DFT results

sX-LDA gives HfSeTe [P3m1] (at 6 GPa) an atomic volume of 22.9 Å3/atom.

DFT (PBEsol) gives Mg2SbAs3 [C2, no. 5] a harmonic mean of the directional hole effective masses of 0.285 m_0, a G_Hill of 14.93 GPa, a Young's modulus (Voigt–Reuss–Hill average) of 39.36 GPa, a highest Γ-point phonon frequency of the simulation cell of 291.5 1/cm, an alloy formation enthalpy from the I4122 parent compounds MgAs2 and MgSb2 of 3.777 meV atom⁻¹ and a Voigt-Reuss-Hill Poisson ratio ν_VRH of 0.318.

r2SCAN+SOC gives CsRbBr4 [C2/m] (remark: doubtful) an electron effective mass m* of 1.11 m_0.

DFT-LDA gives CaInFeF6 [P312, no. 149] (remark: doubtful: it includes the strain energy of another functional's geometry) a formation energy of -2.80 eV atom⁻¹.

r2SCAN meta-GGA predicts that hexagonal Ga2S3 (-2% biaxial strain in the (0001) plane) has a lowest optical-branch frequency at the BZ center (negative for an imaginary mode) of 44.76 1/cm, a one-third of the trace of the high-frequency dielectric tensor of 5.609, a directionally averaged long-wavelength refractive index of 2.368 and a double refraction (ne − no) of 0.036. Measurements on unstrained Ga2S3 (β, monoclinic, Cc) find a size of the birefringence of 0.0239 (single crystal). Measurements on unstrained Ga2S3 (γ, F-43m) find an electronic permittivity of 5.8 (298 K, infrared reflectivity).

HSE06 hybrid DFT gives AuAlSe2 [P2/c, no. 13] a formation energy of -0.61 eV atom⁻¹.

GFN1-xTB (tight binding) predicts that Sn2Ge5C [Cmm2, no. 35] (-0.8% biaxial strain in the (100) plane) has a lowest optical-branch frequency at the BZ center (negative for an imaginary mode) of 10.65 1/cm.

r2SCAN meta-GGA gives CaSiTeO6 [P-6c2, no. 188] (+4.5% uniaxial strain along [0001]) a computed minimum direct band gap of 4.444 eV.